First-principles data

SiGe (F-43m) with Mg on 6.25% of the Si sites (1.5×10²¹ cm⁻³) (ordered alloy, periodic array of neutral dopants, at the undoped r2SCAN lattice, no spin-orbit coupling) was studied in TASK on r²SCAN geometries (remark: not checked against measurements), where its Fermi level below the valence band edge (undoped host with as many holes in rigid bands) equals 0.744 eV and its density of states at the Fermi level (undoped host with as many holes in rigid bands) equals 7e+21 per eV per cm³.

the F-43m phase of AlP with Zn-for-Al substitution at 6.25% of the Al positions (doping level 1.5×10²¹ cm⁻³) (periodic array of neutral dopants, at the undoped r2SCAN lattice, no spin-orbit coupling) was studied in r2SCAN meta-GGA (remark: not checked against measurements), where its Fermi level below the valence band edge (undoped host with as many holes in jellium) equals 0.206 eV.

Within TASK on r²SCAN geometries, SiGe (F-43m) with Zn on 1.56% of the Ge sites (3.7×10²⁰ cm⁻³) (ordered alloy, periodic array of neutral dopants, at the undoped r2SCAN lattice, no spin-orbit coupling) (remark: not checked against measurements) is found to have a Fermi level below the valence band edge (undoped host with as many holes in rigid bands) of 0.329 eV and a density of states at the Fermi level (undoped host with as many holes in rigid bands) of 3.6e+21 per eV per cm³.

2H-MoSe2:P (P63/mmc, [P] = 3.2×10²⁰ cm⁻³, 1% of Se sites) (bulk layered crystal, periodic array of neutral dopants, at the undoped r2SCAN+rVV10 lattice, no spin-orbit coupling) was studied in TASK on r²SCAN+rVV10 geometries (remark: not checked against measurements), where its Fermi level below the valence band edge equals 0.141 eV and its Fermi level below the conduction band edge equals 1.308 eV.

Within r2SCAN meta-GGA, F-43m ZnSe containing 3.4×10²⁰ cm⁻³ of Li_Zn defects (1.56% of Zn sites) (periodic array of neutral dopants, at the undoped r2SCAN lattice, no spin-orbit coupling) (remark: not checked against measurements) is found to have a Fermi level below the valence band edge (undoped host with as many holes in rigid bands) of 0.091 eV and a density of states at the Fermi level (undoped host with as many holes in rigid bands) of 5.7e+21 per eV per cm³.

Within LAK on r²SCAN geometries, Ge (Fd-3m) with V on 3.12% of the Ge sites (1.4×10²¹ cm⁻³) (periodic array of neutral dopants, at the undoped r2SCAN lattice, no spin-orbit coupling, conduction band edge taken at L) (remark: not checked against measurements) is found to have a Fermi level below the valence band edge of 0.282 eV and a Fermi level below the conduction band edge of 1.337 eV.

Within LAK on r²SCAN geometries, the F-43m phase of InAs with Sn-for-As substitution at 6.25% of the As positions (doping level 1.1×10²¹ cm⁻³) (periodic array of neutral dopants, at the undoped r2SCAN+rVV10 lattice, no spin-orbit coupling) (remark: not checked against measurements; the band is ill-defined at some k-points) is found to have a Fermi level below the valence band edge of 0.225 eV and a Fermi level below the conduction band edge of 0.671 eV.

GaAlAs2 (P-4m2) with C on 1.56% of the As sites (3.4×10²⁰ cm⁻³) (ordered alloy, periodic array of neutral dopants, at the undoped r2SCAN lattice, no spin-orbit coupling) was studied in r2SCAN meta-GGA (remark: not checked against measurements), where its Fermi level below the valence band edge equals 0.116 eV and its Fermi level below the conduction band edge equals 1.544 eV.